Formula; Case; Method; Remark; Result
glassy InGaZnO4; "O atom (neighbours Zn at 1.95 Å (which has 4 O), Ga at 1.96 Å (5 O), Zn at 2.05 Å (5 O), In at 2.13 Å (5 O); 2.54 Å from the defect) at interstitial H (charge -1; as H on metal; nearest metals Zn at 1.7 Å, In at 1.8 Å, Ga at 2.9 Å, Zn at 3.0 Å and In at 3.2 Å)"; LAK on r2SCAN geometries; "such values missed their lab check; a learned potential made the glass; usually not the lowest form at this charge; includes a lasting rearrangement of the glass"; "quadrupole coupling C_Q of ¹⁷O 1.89 MHz; field-gradient asymmetry η 0.50"
amorphous multicomponent oxide with In, Ga and Zn cations in a mole ratio of 1:3:2; "O atom (bonded to 2 Ga and 1 Zn; 2.77 Å from the defect) at interstitial H (charge -1; as H on metal; nearest metals Zn at 1.6 Å, Ga at 2.2 Å, Zn at 2.7 Å, Ga at 2.9 Å and In at 3.0 Å)"; HSE06 on r2SCAN geometries; "such values missed their lab check; a learned potential made the glass; usually not the lowest form at this charge"; quadrupole coupling C_Q of ¹⁷O 4.24 MHz